Computed values

The (10-10) surface plane of CdI2-type PdTe2 (slab thickness = 14.2 Å) was studied in GGA-PBE, where its surface energy σ equals 0.35 J m-2. Within PET-OMat-S (machine-learned potential), the (101) surface plane of Cd [I4/mmm, No. 139] (slab thickness = 13.9 Å) is found to have a surface energy σ of 0.47 J m-2. Measurements on Cd (phase not stated) find a mean surface energy of 0.67 J/m² (573 K). Within GGA-PBEsol, the (100) surface plane of Mn2SiGe [P21, No. 4] (slab thickness = 4.6 Å) is found to have a surface energy σ of 1.87 J m-2. The (001) surface of KNiS2 [C2/c] (10.2 Å film) was studied in GGA-PBEsol (remark: doubtful: it includes the strain energy of another functional's geometry), where its surface energy σ equals 0.50 J m-2.